Simulation summary

Calculations on stannite-type Cu2HgSnTe4 (+2.4% axial strain in the [001] direction) with r²SCAN yield an energy relative to the unstrained cell of 1.848 meV/atom and a uniaxial stress, positive in tension of 0.893 GPa. With HSE06, we obtain for Al2MnNi in P4/mmm (remark: doubtful) a volume of 13.7 Å³ per atom. Calculations on NaO4RbZn3 in Cm with r²SCAN yield a density of 4.946 g/cm³, a mean distance to the nearest neighbour of 2.069 Å, a lattice constant a of 11.86 Å, a lattice constant b of 3.423 Å, a lattice constant c of 8.368 Å and a β of the conventional cell of 133.2 °. Calculations on AsBe2P3Si2 in Pm (50% unlike-species pairs, P1 ordering) with MGGAC yield a mean electron effective mass of 0.29 electron masses. With r²SCAN, we obtain for Mg2NiSe4 in Imma a formation energy of -0.76 eV per atom. With vdW-DF2, we obtain for Co4Ni3Pt3 in P3m1 a net magnetic moment of 1.00 μB per atom. Calculations on AlFe6Ge2 in P-62m with MACE-MPA-0 (machine-learned potential) yield an elastic constant C44 of 44.59 GPa, a Poisson's ratio (Hill average) of 0.392, a longitudinal speed of sound in a polycrystal of 5.138 km/s, a transverse speed of sound in a polycrystal of 2.164 km/s and an elastic Debye temperature of 313.8 K. Calculations on Cd2CsH3O10S2 in C2/m (cell parameters taken from CsH3Cu2S2O10) with GGA-PBEsol yield a shear modulus (Hill average) of 17.39 GPa, a Young's modulus (Hill average) of 44.31 GPa, a Poisson's ratio (Hill average) of 0.274, a longitudinal speed of sound in a polycrystal of 3.608 km/s and a transverse speed of sound in a polycrystal of 2.013 km/s.